DFT results

Task: estimate the rev-vdW-DF2 result for an ordered monolayer of the phosphonic acid C12H24F3O3P (R-PO(OH)2 → RPO3H* + H*, R = 12,12,12-trifluorododecyl, H* on a surface anion) on clean monoclinic ZrO2(-111) (coverage 4.51 molecules nm⁻², 2 per surface cell) (remark: this kind of calculation missed its lab check; such tilts were far too large; a proton has passed between the heads, so the equation gives their average form).
Answer: mean polar angle of the tail axes w.r.t. the surface normal 35 degrees